{"formula": "Bi4SiSnZn2", "sg": "I-4, no. 82", "xc": "PET-OMAD-S (machine-learned potential)", "V/N [A^3/atom]": 32.0}